Calculations on As_Ge in FeB-type zirconium monogermanide (1 out of 16) with r2SCAN+D3(BJ) (remark: doubtful: it includes the strain energy of another functional's geometry) yield a substitution energy of -0.12 eV.
With PBEsol+D3(BJ), we obtain for neutral V_Ga (site 1 of 2) in indium gallium aluminum phosphide InGa2Al2P5 (space group #8) (supercell size: 30 atoms) a calculated largest energy gap near the Fermi level of 1.378 eV and a calculated E_LUMO − E_HOMO of 0.000 eV.
Calculations on the zirconium titanium nickel germanide ZrTiNi2Ge2 (space group #115) with LDA yield a GH of 90.77 GPa, an E_VRH of 230.3 GPa, a Poisson's ratio (Voigt–Reuss–Hill average) of 0.268, an aggregate compressional wave velocity VP of 6.266 km/s, a vt (polycrystal) of 3.526 km/s and a θD^el of 471.2 K.
Calculations on the (100) facet of zinc tantalum nitride Zn2TaN3 (space group #36) (9.7 Å slab) with HSE06 yield a valence band maximum below the vacuum level of 6.23 eV.